DFT results

r2SCAN+rVV10 predicts that a shorted thin-film capacitor of wurtzite-structured Al0.67Sc0.33N(0001) with Ti-terminated TiN(111) as top and bottom electrodes (8 cation planes thick, ordered alloy with zigzag chains of the rarer cation, rock-salt TiN strained to fit the film, abrupt single-domain model, with 1 N removed and 1 O added for each outermost cation at its top interface, polarized toward the top interface) (remark: not checked against measurements; the electrode is strained by up to 5.6%; a band edge is near the Fermi level in r2SCAN+rVV10, so carriers may spill into the film) has an out-of-plane electric field E_z inside the film (negative if antiparallel to P) of -2.4 MV/cm.
RPBE on r2SCAN+rVV10 geometries gives (001)-oriented polar orthorhombic Hf0.5Zr0.5O2 (space group Pca2_1) between short-circuited oxygen-terminated IrO2(100) electrodes (8 cation planes thick, ordered alloy, rutile IrO2 strained to fit the film, abrupt single-domain model, polarization counted from cubic fluorite, with 1/2 O removed and 1/2 F added for each outermost cation at its top interface, polarized toward the top interface) (remark: not checked against measurements; an electrode reconstructed; the film became distorted at an interface) an out-of-plane electric field E_z inside the film (negative if antiparallel to P) of -9.1 MV/cm.
r2SCAN+rVV10 predicts that a shorted capacitor of wurtzite Zn0.67Mg0.33O (0001) between Ta(110) electrodes (8 cation planes thick, ordered alloy with zigzag chains of the rarer cation, bcc Ta strained to fit the film, single domain) (remark: not checked against measurements; an interface reacted; carriers spilled into the film in r2SCAN+rVV10, so barriers and fields reflect a pinned band edge, not the interface) has an out-of-plane electric field E_z inside the film (negative if antiparallel to P) of 0.6 MV/cm.
LDA on r2SCAN+rVV10 geometries predicts that (001)-oriented polar orthorhombic Hf0.5Zr0.5O2 (space group Pca2_1) between short-circuited titanium-terminated TiN(111) electrodes (8 cation planes thick, ordered alloy, rock-salt TiN strained to fit the film, abrupt single-domain model, polarization counted from cubic fluorite, with Zr in place of all the outermost cations at its top interface, polarized away from the top interface) (remark: not checked against measurements; the film became distorted at an interface) has an out-of-plane electric field E_z inside the film (negative if antiparallel to P) of -3.0 MV/cm.
LDA on r2SCAN+rVV10 geometries predicts that a wurtzite Al0.67Sc0.33N(0001) capacitor with short-circuited Pt(111) electrodes (8 cation planes thick, ordered alloy with zigzag chains of the rarer cation, fcc Pt strained to fit the film, abrupt single-domain model, with Ga in place of all the outermost cations at its top interface, polarized toward the top interface) (remark: not checked against measurements) has an out-of-plane electric field E_z inside the film (negative if antiparallel to P) of 2.5 MV/cm.
PBEsol on r2SCAN+rVV10 geometries gives a shorted thin-film capacitor of wurtzite-structured Zn0.67Mg0.33O(0001) with Ni-terminated NiAl(001) as top and bottom electrodes (8-cation-layer monodomain film, minority cations ordered in zigzag chains, sharp interfaces, CsCl-structure NiAl electrodes strained to the film lattice) (remark: not checked against measurements; a band edge is near the Fermi level in r2SCAN+rVV10, so carriers may spill into the film) an out-of-plane electric field E_z inside the film (negative if antiparallel to P) of 2.2 MV/cm.
PBEsol on r2SCAN+rVV10 geometries predicts that a shorted thin-film capacitor of wurtzite-structured Ga0.67Sc0.33N(0001) with Al-terminated IrAl(001) as top and bottom electrodes (8-cation-layer monodomain film, minority cations ordered in zigzag chains, sharp interfaces, CsCl-structure IrAl electrodes strained to the film lattice) (remark: not checked against measurements) has an out-of-plane electric field E_z inside the film (negative if antiparallel to P) of 6.2 MV/cm.
r2SCAN+rVV10 predicts that an MFM capacitor at V = 0 (film: Pca21 ZrO2 (001), both electrodes: Pd (111)) (8 cation monolayers, single-domain state, abrupt contacts to face-centred cubic Pd strained onto the film, P defined relative to centrosymmetric cubic fluorite) (remark: not checked against measurements; the electrode is strained by up to 5.9%) has an out-of-plane electric field E_z inside the film (negative if antiparallel to P) of 3.9 MV/cm.